Calculated properties

We ran RPBE ΔSCF on r2SCAN+rVV10 geometries on a surface Rh atom (bonded to 9 Rh, and to S of the adsorbate; 0.1 Å above the adsorbate-free surface's top heavy atom; one of 2 alike) beside reacted MeSH (split into CH3S (on Rh) and H (on Rh)) on bare Rh(111) (coverage 1.01 per nm²) (remark: its lab check passed, but had no case like this; other products may be lower) and found that its Rh 3d5/2 BE (vs. E_F, one-point calibration to experiment) is 307.05 eV and its XPS chemical shift of Rh 3d5/2 from the substrate component is -0.17 eV.